Compound  Space group  System  Functional  Remark  Result
GaN  -  germanium-vacancy pair (Ge(Ga)–v(Ga)), charge -1, spin 1/2, about Cs symmetry, nucleus: N with 4 Ga at 1.94 to 1.97 Å, 2.97 Å from the atom with the most spin  HSE  -  ¹⁴N isotropic hyperfine coupling constant 4.86 MHz; ¹⁴N dipolar HFCC A_dip (A∥ = A_iso + 2A_dip) 2.16 MHz; ¹⁴N nuclear quadrupole coupling constant 0.13 MHz; asymmetry of the EFG tensor 0.46; spin-up minus spin-down electron count in the atom's Voronoi cell 0.037 electrons; N_s↑ − N_s↓ in the atom's PAW sphere 0.002 electrons
beta-Si3N4  P63/m  Mn on Si's site, charge +1, spin 1, about Cs symmetry, nucleus: N with 2 Si at 1.75 to 1.76 Å and 1 Mn at 1.78 Å, 1.78 Å from the atom with the most spin, mean of 2 alike  HSE  -  ¹⁴N isotropic hyperfine coupling constant -2.66 MHz; ¹⁴N dipolar HFCC A_dip (A∥ = A_iso + 2A_dip) 2.10 MHz; ¹⁴N nuclear quadrupole coupling constant -1.95 MHz; asymmetry of the EFG tensor 0.69; spin-up minus spin-down electron count in the atom's Voronoi cell 0.025 electrons; N_s↑ − N_s↓ in the atom's PAW sphere -0.002 electrons
sinoite (Si2N2O)  -  vacancy-vacancy pair (v(O)–v(Si)), charge -1, spin 1/2, about C1 symmetry, nucleus: N with 3 Si at 1.71 to 1.76 Å, 2.66 Å from the atom with the most spin  r2SCAN on HSE06 geometries  in a test radical the isotropic part was over 25% off the all-electron value  ¹⁴N isotropic hyperfine coupling constant 8.56 MHz; ¹⁴N dipolar HFCC A_dip (A∥ = A_iso + 2A_dip) 2.60 MHz
wurtzite AlN  P63mc  vacancy of Al next to a vacancy of N, charge +1, spin 1/2, about C1 symmetry, nucleus: N with 4 Al at 1.88 to 1.90 Å, 2.91 Å from the atom with the most spin, the lower in isotropic coupling's size of 2 such  HSE  -  ¹⁴N isotropic hyperfine coupling constant 3.48 MHz; ¹⁴N dipolar HFCC A_dip (A∥ = A_iso + 2A_dip) 1.82 MHz; ¹⁴N nuclear quadrupole coupling constant -0.09 MHz; spin-up minus spin-down electron count in the atom's Voronoi cell 0.030 electrons; N_s↑ − N_s↓ in the atom's PAW sphere 0.002 electrons; l = 1 component of the spin population in the atom's PAW sphere 0.022 electrons